Pd₂AgZn₆ intermetallic in P6̄2m, No. 189 by vdW-DF-C09 (remark: doubtful: it includes the strain energy of another functional's geometry) → ΔHf -0.24 eV/atom
yttrium platinum germanide YPt₂Ge in P6₃/mmc, No. 194, (101̄0) face, 15.0 Å thick film by r2SCAN+SOC (remark: doubtful: it includes the strain energy of another functional's geometry) → surface energy per unit area 1.82 J m-2
Bi2Si3O9 in P63/m, Li substituting for Bi, 1 in 4 by HSE06 hybrid DFT (remark: doubtful: it includes the strain energy of another functional's geometry) → substitution energy E_sub 2.72 eV
ruthenium rhodium aluminum silicide RuRhAlSi in F4̄3m, No. 216, Ru_{Al}⁰, 32-site supercell, all Δμ = 0 relative to the elemental phases by HSE06 hybrid DFT (remark: doubtful: it includes the strain energy of another functional's geometry) → E_f 3.54 eV
Ti₃HfCN₃ in Pm3̄m, No. 221, Zr_{Hf}, on 1 of 4 sublattice sites by HSE12s → density of electronic states g(E) within roughly 0.4 eV on either side of the Fermi level 0.309 states/eV per atom
strontium chromium oxide Sr₃Cr₂O₈ in C2, No. 5, (100) face, 8.6 Å thick film by DFT-LDA → electron affinity (EA) 3.73 eV
ordered Mg₀.₃₇₅Cd₀.₂₅Zn₀.₃₇₅O in Pm, No. 6, Li_{Zn} (site 3 of 3), on 1 of 6 sublattice sites by DFT (PBEsol) → calculated largest energy gap near the Fermi level 1.048 eV, calculated energy gap between occupied and unoccupied states 0.000 eV
beryllium mercury zinc sulfide BeHgZnS₃ in Imm2, No. 44, (100) face, 7.4 Å thick film by DFT-LDA (remark: doubtful: it includes the strain energy of another functional's geometry) → surface energy per unit area 0.53 J m-2
lead cadmium tin selenide PbCdSn₂Se₄ in Pm, No. 6, V_{Sn}⁰ (site 1 of 2), 32-site supercell, all Δμ = 0 relative to the elemental phases by HSE06 hybrid DFT (remark: doubtful: it includes the strain energy of another functional's geometry) → E_f 0.36 eV
zinc molybdenum oxide Zn₃Mo₂O₉ in P2₁/m, No. 11, Pt_{Zn} (site 2 of 3), on 1 of 6 sublattice sites by r2SCAN meta-GGA → lattice parameter a 7.899 angstrom, unit-cell parameter b 6.949 angstrom, c-axis length 8.848 angstrom, ⟨d⟩ from the doped site to its 5 NNs 2.185 angstrom, atomic volume change ΔΩ/Ω0 2.018 %
Pd₁₃Sn₂ intermetallic in P1̄, No. 2, (100) face, 9.0 Å thick film by r2SCAN meta-GGA → surface energy per unit area 1.60 J m-2
RhNi₄ intermetallic in I4/m, No. 87 by DFT (PBEsol) → spin polarization around the Fermi energy -36.90 %, max. atomic spin moment ms 0.737 μ_B
ordered Y₂NiAl₀.₂₅Ga₀.₇₅ in I4/mmm, No. 139 by BEEF-vdW → density of electronic states g(E) within roughly 0.4 eV on either side of the Fermi level 0.660 states/eV per atom
La₄Pt₃Ni intermetallic in Pmm2, No. 25, Niᵢ⁰, simulation box of 32 atoms by DFT (PBEsol) → density of electronic states g(E) within roughly 0.4 eV on either side of the Fermi level 0.717 states/eV per atom
AgLiCdSiS4 in I-4 by optB86b-vdW → onset energy of strong light absorption (abs. coeff. 10/μm) 3.026 eV, reflectance at 589 nm 21.73 %, refractive index n (λ = 589 nm) 2.745, extinction coefficient κ (λ = 589 nm) 0.061, refractive index n (λ = 193 nm) 2.365, extinction coefficient κ (λ = 193 nm) 1.474
Pd8Au2Te in C2/m, (110) surface, 7.8 Å film by r2SCAN meta-GGA → vacuum work function 4.83 eV
PdGeSe3 in C2/m, Al substituting for Ge, 1 in 6 by r2SCAN meta-GGA (remark: doubtful: it includes the strain energy of another functional's geometry) → substitution energy E_sub -0.79 eV
ordered Ga₀.₄Al₀.₆As₀.₆Sb₀.₄ in I4̄m2, No. 119 by DFT (PBEsol) → polycrystalline transverse sound velocity 2.770 km s⁻¹, θD from the mean sound velocity 312.4 K
Na₂GaBO₄ in I4̄, No. 82 by r2SCAN meta-GGA → hole effective mass mh* harmonically averaged over directions 2.719 m0
ordered In₀.₇₅Ga₀.₂₅P₀.₂₅Sb₀.₇₅ in P1, No. 1, Ga_{Sb}⁰ (next to 4 In), 32-site supercell, all Δμ = 0 relative to the elemental phases by r2SCAN meta-GGA → E_f 1.53 eV
InGa₆P₂As₅ in Cm, No. 8, Ga_{P}⁰ (next to 2 Ga and 2 In), 28-site supercell, all Δμ = 0 relative to the elemental phases by PET-OMAD-S (machine-learned potential) → E_f 2.02 eV
SrUSe₂O₈ in P1̄, No. 2, V_{O}⁰ (site 2 of 8), 24-site supercell, all Δμ = 0 relative to the elemental phases by DFT (PBEsol) → E_f 4.13 eV
HgPb2Br4 in C2/m, (110) surface, 4.2 Å film by HSEsol → electron affinity (EA) 3.79 eV
ordered Sc₀.₅Ga₀.₁₂₅Al₀.₃₇₅N in Cm, No. 8, Hᵢ⁰, simulation box of 32 atoms by r2SCAN meta-GGA → displacement d_max of the most displaced host atom 0.542 angstrom